[r²SCAN] brannerite-type V₂CdO₆ [C2/m, monoclinic]: density = 4.80 g/cm^3, energy relative to competing phases = -15 meV/atom, cohesive energy (E_coh) = 5.35 eV per atom [experiment: density = 4280 kg/m³, or 4.28 g/cm³]
[r²SCAN+rVV10] orthorhombic AuRb₃Si₄ [Pmmn, orthorhombic]: density = 3.77 g/cm^3, energy relative to competing phases = -32 meV/atom, cohesive energy (E_coh) = 3.39 eV per atom
[r²SCAN+U] Ca4NiO5 [P21/m]: density = 3.90 g/cm^3, energy relative to competing phases = 52 meV/atom
[r²SCAN+U] monoclinic CrK₃Br₅F [Pm, monoclinic]: density = 3.30 g/cm^3, energy relative to competing phases = 44 meV/atom
[r²SCAN] hexagonal Bi₃CoHf₅ [P6₃/mcm, hexagonal]: density = 13.67 g/cm^3, energy relative to competing phases = 108 meV/atom, cohesive energy (E_coh) = 5.02 eV per atom, density of states at the Fermi level = 0.70 per eV per atom
[r²SCAN] monoclinic Cr₅Fe₃Co₄S₁₆ [P2, monoclinic]: density = 4.03 g/cm^3, energy relative to competing phases = 35 meV/atom, cohesive energy (E_coh) = 4.24 eV per atom, density of states at the Fermi level = 0.07 per eV per atom
[r²SCAN+U] trigonal Cr₂Mg₅O₇ [P3m1, trigonal]: density = 3.99 g/cm^3, energy relative to competing phases = 131 meV/atom, density of states at the Fermi level = 0.16 per eV per atom
[r²SCAN] tetragonal Co₄Fe₃Ge [P4/mmm, tetragonal]: density = 8.56 g/cm^3, energy relative to competing phases = 6 meV/atom, cohesive energy (E_coh) = 4.80 eV per atom, density of states at the Fermi level = 0.24 per eV per atom
[r²SCAN] orthorhombic HfNaI₅ [Fddd, orthorhombic]: density = 4.65 g/cm^3, energy relative to competing phases = 10 meV/atom, cohesive energy (E_coh) = 3.13 eV per atom
[r²SCAN] monoclinic Tl₃Al₂F₉·2H₂O [C2, monoclinic]: density = 5.32 g/cm^3, energy relative to competing phases = 23 meV/atom, cohesive energy (E_coh) = 4.26 eV per atom
[r²SCAN] Mn3FeIr6 [Pmma]: density = 16.66 g/cm^3, energy relative to competing phases = 64 meV/atom, cohesive energy (E_coh) = 5.98 eV per atom, density of states at the Fermi level = 0.82 per eV per atom
[r²SCAN] orthorhombic MnCu₃O₄ [Pmma, orthorhombic]: density = 5.87 g/cm^3, energy relative to competing phases = 16 meV/atom, cohesive energy (E_coh) = 4.43 eV per atom
[r²SCAN] hexagonal PbScLi [P6₃/mmc, hexagonal]: density = 6.88 g/cm^3, cohesive energy (E_coh) = 3.35 eV per atom, density of states at the Fermi level = 0.283 per eV per atom
[r²SCAN+rVV10] rhombohedral HgAsP [R3, rhombohedral]: density = 6.43 g/cm^3, energy relative to competing phases = 134 meV/atom, cohesive energy (E_coh) = 2.32 eV per atom
[PBE] monoclinic Ir₂NbB₂ [Cc, monoclinic], treated as non-magnetic: density = 14.17 g/cm^3, cohesive energy (E_coh) = 7.33 eV per atom, density of states at the Fermi level = 0.41 per eV per atom
[r²SCAN+rVV10] monoclinic Re₃InTe₄Br₂ [C2/m, monoclinic]: density = 8.06 g/cm^3, cohesive energy (E_coh) = 4.28 eV per atom
[PBEsol] G-phase Ni₁₆V₆Si₇: density = 7.34 g/cm^3, density of states at the Fermi level = 0.79 per eV per atom
[r²SCAN] monoclinic MnTlTe₂ [C2/m, monoclinic]: density = 6.40 g/cm^3, energy relative to competing phases = 23 meV/atom, cohesive energy (E_coh) = 2.88 eV per atom
[r²SCAN+rVV10] rhombohedral TiTlTe₂ [R3m, rhombohedral]: density = 7.47 g/cm^3, cohesive energy (E_coh) = 3.70 eV per atom, density of states at the Fermi level = 0.167 per eV per atom
[r²SCAN+rVV10] trigonal TaHg₃F₆ [P-31m, trigonal]: density = 9.08 g/cm^3, energy relative to competing phases = -12 meV/atom, cohesive energy (E_coh) = 4.02 eV per atom, density of states at the Fermi level = 0.08 per eV per atom
[r²SCAN] RbZnAlF6 [Imma]: density = 3.85 g/cm^3, energy relative to competing phases = -15 meV/atom, cohesive energy (E_coh) = 4.55 eV per atom
[PBE] K3BP2 [P42/mnm]: density = 1.62 g/cm^3, energy relative to competing phases = 85 meV/atom, cohesive energy (E_coh) = 2.97 eV per atom [experiment: K3BP2 (monoclinic): density = 1.802 g/cm³ (single crystal, X-ray density)]
[PBE] hexagonal Na₃BS₃ [P-62c, hexagonal]: density = 1.87 g/cm^3, energy relative to competing phases = 29 meV/atom, cohesive energy (E_coh) = 3.60 eV per atom
[r²SCAN+U] CrV2O4(O2) [Pc]: density = 4.94 g/cm^3, energy relative to competing phases = 527 meV/atom